Calculated properties

Ru3Rh [Cmcm] | PET-OMAD-S (machine-learned potential) | formation energy: 0.02 eV atom⁻¹